Calculated properties

crystal; case; method; remark; result
tmeda adsorbed on Si-terminated NiSi2(111) precovered with 5.2 Cl per nm²; 1.15 nm² cell, tmeda: tetramethylethylenediamine; r²SCAN+rVV10//rev-vdW-DF2; the same calculation in rev-vdW-DF2 missed its lab check on clean surfaces; "adsorption energy (negative if bound) -1.58 eV; change in adsorption energy from the clean surface (positive if weaker) 0.15 eV"
chd adsorbed on Ru(0001) precovered with 11.8 F per nm²; 1.02 nm² cell, chd: 1,3-cyclohexadiene; RPBE//rev-vdW-DF2; "the same calculation in rev-vdW-DF2 missed its lab check on clean surfaces; includes a transfer of charge that depends on the cell, and is probably overstated"; adsorption energy (negative if bound) -0.44 eV
SiH4 adsorbed on the I-precovered Si-terminated C54-TiSi2(111) surface (5.9 I/nm²); surface cell area 1.36 nm²; rev-vdW-DF2; "this method missed its lab check on clean surfaces; the layer has a lower arrangement that the search missed"; adsorption energy (negative if bound) -0.26 eV
Cu(Me-amd) adsorbed on Al-terminated θ-CuAl2(001) precovered with 2.7 CH3CH(CH2)CH3 per nm²; 1.46 nm² cell, Me-amd: N,N'-dimethylacetamidinate; rev-vdW-DF2; "this method missed its lab check on clean surfaces; the surface itself rearranges; the search may have missed a lower arrangement of the layer"; adsorption energy (negative if bound) -4.41 eV
Si(OEt)4 adsorbed on fluorinated β-Ga2O3(010), with 2.9 terminal F and 8.7 bridging F per nm²; coverage 0.73 per nm², intact; HSE06-D3//r²SCAN+rVV10; "not checked against measurements; the surface is metastable, as it has a lower form"; adsorption energy (negative if bound) -2.20 eV
H2O2 adsorbed on Rh(111) precovered with 1.9 (EtCp) per nm²; 1.57 nm² cell; rev-vdW-DF2; this method missed its lab check on clean surfaces; adsorption energy (negative if bound) -0.66 eV
trifluoroacetylacetone (enol) adsorbed on bare monoclinic ZrO2(-111); molecularly adsorbed at 0.75 per nm²; ωB97M-V//r²SCAN+rVV10; "not checked against measurements; at best metastable, as a reacted form is lower in r2SCAN+rVV10"; adsorption energy (negative if bound) -2.59 eV
CH3CHCH2 adsorbed on Si-terminated PtSi(011) (axes b < a < c) precovered with 15.8 Si per nm²; surface cell area 1.58 nm²; RPBE//rev-vdW-DF2; "the same calculation in rev-vdW-DF2 missed its lab check on clean surfaces; the surface itself rearranges; the search may have missed a lower arrangement of the layer"; "adsorption energy (negative if bound) -1.00 eV; change in adsorption energy from the clean surface (positive if weaker) 0.09 eV"
Ir(acac)3 adsorbed on Ir(111) precovered with 3.7 CO per nm²; 1.61 nm² cell, acac: acetylacetonate; optB88-vdW//rev-vdW-DF2; the same calculation in rev-vdW-DF2 missed its lab check on clean surfaces; "adsorption energy (negative if bound) -1.68 eV; change in adsorption energy from the clean surface (positive if weaker) 0.54 eV"
O3 adsorbed on a clean amorphous HfO2 surface; molecularly adsorbed at 0.84 per nm²; HSE06-D3//r²SCAN+rVV10; "not checked against measurements; one small patch, and a learned potential made the glass"; adsorption energy (negative if bound) -1.23 eV
EtSH adsorbed on GaN(0001), with three Cl for every four top Ga atoms; molecularly adsorbed at 0.95 per nm²; r²SCAN+rVV10; "not checked against measurements; the slab has an unscreened polarization field"; adsorption energy (negative if bound) -0.28 eV
Al(CH3CH(CH2)CH3)3 adsorbed on Al/Sc-terminated Al3Sc(111) precovered with 6.9 Cl per nm²; 2.03 nm² cell; rev-vdW-DF2; this method missed its lab check on clean surfaces; adsorption energy (negative if bound) -0.87 eV